RPBE molecular dynamics predicts that one impact of a neutral 50 eV Ar atom on Mo(110), with half a layer of O in threefold hollows (2×1) (incident along the normal, on a line that passes 0.97 Å from Mo 0.1 Å below the top and 1.70 Å from Mo at the top, slab at 0 K) (remark: not checked against measurements; one trajectory, not a mean) has a kinetic energy of the reflected Ar of 5.35 eV and a share of its energy that the reflected Ar keeps of 10.7 %.
rev-vdW-DF2 on r2SCAN+rVV10 geometries gives Ga single atom on freestanding graphene with a one-hexagon pore whose 6 edge atoms are singly passivated by F (remark: not checked against measurements; a trap on the path costs more to leave) a barrier to pass through the sheet from where it lands of 0.42 eV.
DFT (r2SCAN) predicts that an In atom (neighbours O at 2.05, 2.09, 2.11 and 2.11 Å; nearest metal Ga at 3.18 Å; 4.82 Å from the defect) at an O vacancy holding one H (charge 0; as H on metal; the missing O was bonded to 1 In and 2 Ga; nearest metals Ga at 1.8 Å, In at 2.2 Å, Ga at 2.3 Å, Ga at 3.3 Å and Ga at 3.7 Å) in In-Ga-O in the amorphous phase (In:Ga at. ratio 1:2) (remark: not checked against measurements; a learned potential made the glass; this method's Ga and In couplings were 30 to 70% too small in two measured radicals; the isotropic part lacks core polarization; this form is never the stable one in HSE06) has an isotropic ¹¹⁵In hyperfine coupling of 94.0 MHz, a principal ¹¹⁵In hyperfine value (smallest in size) of 80.0 MHz, a principal ¹¹⁵In hyperfine value (middle in size) of 83.0 MHz and a principal ¹¹⁵In hyperfine value (largest in size) of 119 MHz.
PBEsol ΔSCF on r2SCAN+rVV10 geometries gives an N atom (in C6H18N3Sn; bonded to 2 C and Sn, and to In of the surface; one of 2 alike) of the adsorbed product of the step O-H* + Sn(NMe2)4 → O-Sn(NMe2)3* + HNMe2 on hydroxylated bixbyite In2O3(111), with 3.4 bridging OH per nm² (coverage 0.56 per nm²) (remark: not checked against measurements; the product may have lower forms) a core-level N 1s binding-energy shift (relative to N bonded to 2 C and Sn in gaseous Sn(NMe2)4) of -0.26 eV.